{"formula": "hexagonal SbSeCl", "sg": "P6_3mc, no. 186", "xc": "rVV10", "calculated energy gap [eV]": 0.77}
{"formula": "Y4Rh3Pd", "sg": "P4/mmm", "xc": "DFT (r2SCAN)", "unit cell dimension a [Å]": 4.845, "c lattice constant [Å]": 6.913}
{"formula": "V5Cr", "sg": "P63/mmc", "case": "neutral V vacancy (12-fold site), 36-atom cell", "xc": "DFT (r2SCAN)", "mean outward NN displacement Δr around the defect [Å]": -0.054, "maximum host-atom displacement [Å]": 0.321}
{"formula": "monoclinic Ga2AlNAs2", "sg": "Cm, no. 8", "xc": "hybrid DFT (HSE06)", "remark": "doubtful: it includes the strain energy of another functional's geometry", "E_f [eV/atom]": -0.42}
{"formula": "cubic Ta3Ga2N (001) surface", "sg": "P4_132, no. 213", "case": "3.5 Å thick", "xc": "hybrid DFT (HSE06)", "E_vac − EF [eV]": 3.93}
{"formula": "monoclinic V9W (100) surface", "sg": "P2_1/m, no. 11", "case": "14.0 Å thick", "xc": "HSE03", "N(E) within ~0.2 eV of EF [states/eV per atom]": 1.062}
{"formula": "monoclinic Mn4GaAl5 (100) surface", "sg": "C2/m, no. 12", "case": "5.9 Å thick", "xc": "hybrid DFT (HSE06)", "calculated energy gap [eV]": 0.00}
{"formula": "Ra2PbTeO6", "sg": "Fm-3m", "xc": "DFT-PBEsol", "lowest optical phonon frequency at Γ (imaginary shown as negative) [cm-1]": -81.66}